Ba3Ti3O8 in P-1, triclinic by r2SCAN+U -> average volume per atom 14.2 A^3/atom
Y2Zr8O19 (103) surface in P-4m2, tetragonal by DFT (r2SCAN) -> surface formation energy 1.21 J/m^2
Ru4Ir5 in R-3m, rhombohedral by DFT (r2SCAN) -> shear modulus G 227 GPa, Young modulus 564 GPa
chalcopyrite AgAlS2 by r2SCAN+rVV10 -> total magnetic moment per atom 0.00 μ_B/atom
BaNb7O9 in P4/mmm, tetragonal by DFT (r2SCAN) -> theoretical density 7.04 g/cm³, formation energy ΔEcp relative to the most competing phases -3 meV atom⁻¹, atomization energy per atom 6.79 eV per atom, density of states at the Fermi energy 0.21 per eV per atom
Mn4FeAl5 in P4/mmm, tetragonal by DFT (r2SCAN) -> largest atomic magnetic moment 3.16 μ_B, saturation magnetisation μ_0M_s 0.00 T, abs((N_↑ − N_↓)/(N_↑ + N_↓)) at EF 0.00 %, energy of the lowest non-ferromagnetic order relative to the ferromagnetic state -39 meV per magnetic atom
orthorhombic Y2TiO5 in Pnma by DFT (r2SCAN) -> theoretical density 4.74 g/cm³, formation energy ΔEcp relative to the most competing phases -20 meV atom⁻¹, atomization energy per atom 7.13 eV per atom
Fe5Pt3 in Cmmm, (111) surface by DFT (r2SCAN) -> E_vac − EF 4.46 eV